DFT results

r2SCAN + harmonic transition-state theory predicts that a regular Si-N bond near the interface of Si3N4 on the polar faces of Al0.25Ga0.75N (1.1 Å into the amorphous Si3N4 from interface 2, the N face, (000-1), of Al0.25Ga0.75N against Si3N4, total charge 0, reaction: Si-N + H2 → Si-H + H-N) (remark: one path at one site in one model; the bonds that change differ from those named; only H's modes are counted; no tunnelling; not checked against measurements) has a kinetic isotope effect on the forward rate, hydrogen over deuterium (at 125 °C) of 1.1, a kinetic isotope effect on the forward rate, hydrogen over deuterium (at 400 °C) of 1.4, a kinetic isotope effect on the reverse rate, hydrogen over deuterium (at 125 °C) of 2.3 and a kinetic isotope effect on the reverse rate, hydrogen over deuterium (at 400 °C) of 1.7.